compound; space group; case; theory; remark; result
Sr2PtH6; Cmce; (110) surface, 5.1 Å film; vdW-DF2; -; electron affinity 2.42 eV
wurtzite-stannite Ag₂HgSnSe₄; -; vanadium on the Sn site, sublattice concentration 1/4; r²SCAN; -; "lattice constant a 8.409 Å; lattice constant b 7.442 Å; lattice constant c 7.071 Å; mean distance from the doped site to its 4 nearest neighbours 2.363 Å; change in volume per atom -1.905 %"
CaCrF₅; C2/c; O on the F site (site 2 of 3), sublattice concentration 1/20; HSE06; -; substitution energy 3.10 eV
NiAl; I4₁/amd; neutral vacancy on the Al sublattice, in the nickel-rich limit, using a cell of 36 atoms; GGA-PBEsol; -; formation energy 1.11 eV
MgRh₂NiN; P4/mmm; neutral vacancy on the Ni sublattice, periodic cell with 30 atoms; PBEsol+DMFT; -; "largest lasting moment of a d shell in the paramagnet 0.130 μB; largest instantaneous moment of a d shell 1.207 μB"
LiScTi₂O₆; Pmc2₁; -; PBEsol+DMFT; -; "largest lasting moment of a d shell in the paramagnet 0.000 μB; largest instantaneous moment of a d shell 1.171 μB"
Cs₂PdH₂; Pnnm; -; GGA-PBEsol; -; lowest optical phonon at the zone centre (negative if imaginary) 27.34 cm⁻¹
stannite-type Cu₂HgGeS₄; -; Ni on the Hg site, sublattice concentration 1/4; r²SCAN; doubtful: the moment doesn't fit the electron count, so bands are partly filled on this k-mesh; "net spin moment of the cell 1.538 μB; largest spin moment on one atom 1.069 μB"